{"compound": "Nb3S4 (10-10) with an Al (110) overlayer", "method": "r2SCAN+rVV10", "work of separation [J/m²]": 1.54, "shortest distance across [Å]": 2.35, "contact potential [eV]": 0.43}